{"formula": "BaTi2N3", "sg": "I4/mmm", "xc": "a learned potential, on a structure that the potential relaxed and DFT didn't", "volume by a learned potential, on a structure that it relaxed and DFT didn't [Å³ per atom]": 13.39, "formation energy by a learned potential, on a structure that it relaxed and DFT didn't [eV per atom]": -1.384, "energy above rivals by a learned potential, on a structure that it relaxed and DFT didn't [meV per atom]": 138}
{"formula": "GaAl3As4", "sg": "P-4m2", "xc": "r2SCAN", "bulk modulus [GPa]": 75}